Computed values

crystal  system  theory  remark  energy change on desorption of the etch product [eV]
amorphous HfO2 (6.7 F nm⁻²)  reaction Hf(hfac)* + 3 F* → Hf vacancy + HfF3(hfac)(g) at a top Hf atom (originally bonded to 5 F and 1 O), A = 1.19 nm² per surface cell  r²SCAN+rVV10  not checked against measurements; a state may be metastable; one patch of a glass that a learned potential made; the surface is metastable, as it has a lower form  4.74
fluorinated alpha-Al2O3(0001), 15.3 F/nm²  reaction AlBr2* + F* → Al vacancy + AlFBr2(g) at a top Al atom (originally bonded to 3 O and 3 F), A = 1.37 nm² per surface cell  ωB97M-V//r²SCAN+rVV10  not checked against measurements; a state may be metastable  2.10
clean β-Ga2O3(010) surface  reaction GaCl3(NH3)* + 3 H* (on O) → Ga vacancy holding 3 H + GaCl3(NH3)(g) at a top Ga atom (originally bonded to 3 O), A = 1.37 nm² per surface cell  HSE06-D3(BJ)//r²SCAN+rVV10  not checked against measurements; a state may be metastable; the surface is metastable, as it has a lower form  3.23
fluorinated wurtzite ZnO(10-10), with 11.9 F per nm²  reaction ZnCl2* → Zn vacancy + ZnCl2(g) at a top Zn atom (originally bonded to 4 F and 1 O), 1.34 nm² cell  rev-vdW-DF2//r²SCAN+rVV10  not checked against measurements; a state may be metastable; the surface is metastable, as it has a lower form  1.98
β-ZrF4(100) surface  reaction Zr(dmae)* + 3 F* → Zr vacancy + ZrF3(dmae)(g) (dmae = 2-dimethylaminoethoxide) at a top Zr atom (originally bonded to 6 F), A = 1.54 nm² per surface cell  ωB97M-V//r²SCAN+rVV10  not checked against measurements  4.34
(0001) surface of LaF3  reaction La(TMEDA)* + 3 F* → La vacancy + LaF3(TMEDA)(g) (TMEDA = tetramethylethylenediamine) at a top La atom (originally bonded to 9 F), A = 1.33 nm² per surface cell  RPBE//r²SCAN+rVV10  not checked against measurements  1.70
AlF3/α-AlF3(01-12) with one AlF3 unit added  reaction Al(hfac)2* + F* → AlF(hfac)2(g) at the added Al atom (originally bonded to 5 F), A = 1.92 nm² per surface cell  RPBE//r²SCAN+rVV10  not checked against measurements; crowded by its periodic images  0.17
(110) surface of ZnF2  reaction Zn(PMe3)* + 2 F* → Zn vacancy + ZnF2(PMe3)(g) at a top Zn atom (originally bonded to 5 F), A = 1.65 nm² per surface cell  r²SCAN+rVV10  not checked against measurements  4.89
β-ZrF4(100) with one extra ZrF4 unit  reaction Zr(py)2* + 4 F* → ZrF4(py)2(g) (py = pyridine) at the added Zr atom (originally bonded to 6 F), A = 1.54 nm² per surface cell  HSE06-D3(BJ)//r²SCAN+rVV10  not checked against measurements; a state may be metastable; crowded by its periodic images  2.71
(10-14) surface of NiCl2  reaction NiBr2* → Ni vacancy + NiBr2(g) at a top Ni atom (originally bonded to 5 Cl), A = 1.44 nm² per surface cell  r²SCAN+rVV10  not checked against measurements  3.38
(10-14) surface of MgCl2  reaction MgBr* + Cl* → Mg vacancy + MgClBr(g) at a top Mg atom (originally bonded to 5 Cl), A = 1.56 nm² per surface cell  r²SCAN+rVV10  not checked against measurements  3.31
(100) surface of HfF4  reaction Hf(SCH3)* + 3 F* → Hf vacancy + HfF3(SCH3)(g) at a top Hf atom (originally bonded to 6 F), A = 1.52 nm² per surface cell  r²SCAN+rVV10  not checked against measurements  3.99
(01-12) surface of GaF3 with one extra GaF3 unit  reaction Ga(CH3)2* + F* → GaF(CH3)2(g) at the added Ga atom (originally bonded to 6 F), A = 2.01 nm² per surface cell  ωB97M-V//r²SCAN+rVV10  not checked against measurements; a state may be metastable  2.65
InF3(01-12)  reaction In(acac)3* → In vacancy + In(acac)3(g) at a top In atom (originally bonded to 6 F), 1.17 nm² cell  HSE06-D3(BJ)//r²SCAN+rVV10  not checked against measurements; a state may be metastable; crowded by its periodic images  2.47